Calculations on V_O with 2 N substituting for 2 adjacent O, near the amorphous HfO₂/amorphous InGaZn₄O₇ interface (0.2 Å deep in a-HfO₂, measured from interface 1) with TASK (remark: one site in one model; a metastable level in HSE06; the glass itself may hold the carrier; the defect moves or rebonds away from this site; the same calculation in HSE06 missed its lab check) yield a thermodynamic transition level ε(+4/+3) relative to the valence band maximum of amorphous InGaZn₄O₇ of 1.71 eV, a thermodynamic transition level ε(+3/+2) relative to the valence band maximum of amorphous InGaZn₄O₇ of 1.38 eV and a thermodynamic transition level ε(+2/+1) relative to the valence band maximum of amorphous InGaZn₄O₇ of 1.30 eV.
With HISS, we obtain for near-interfacial V_O in an amorphous Al₂O₃/InGaZn₄O₇ bilayer, both layers amorphous (3-coordinated site (all Al) in amorphous Al₂O₃, 4.1 Å away from interface 1) (remark: one site in one model; one charge is only metastable; the defect moves or rebonds away from this site; not converged with the cell's size; a lower structure may be missing; the same calculation in HSE06 missed its lab check) a thermodynamic transition level ε(+2/+1) relative to the valence band maximum of amorphous InGaZn₄O₇ of 5.37 eV and a thermodynamic transition level ε(+2/0) relative to the valence band maximum of amorphous InGaZn₄O₇ of 4.45 eV.